Computed values

## ScNa2PS4 in P2/m
HSE06 results
volume: 19.3 Å³ per atom

## Y2PtIn in P4/mmm
PET-OMAD-S (machine-learned potential) results
remark: without LO-TO splitting
highest zone-center phonon: 170 cm⁻¹

## ilmenite-type MnNiO3 in R-3, -2% biaxial strain in the (0001) plane
HSE06 results
magnetic moment: 0.20 μB per atom
experiment: unstrained MnNiO3 (ilmenite, R-3): saturation moment per atom 0.14 μB (approximate, per formula unit)

## MoTiV2S8 in Pmm2
optB86b-vdW results
remark: doubtful: it includes the strain energy of another functional's geometry
formation energy: -1.10 eV per atom